First-principles data

At the hybrid DFT (HSE06) level, Cu4Hg2Si2Te7S [P1] shows a mixing enthalpy with respect to Pmn21 Cu2HgSiS4 and Pmn21 Cu2HgSiTe4 of 14.66 meV/atom.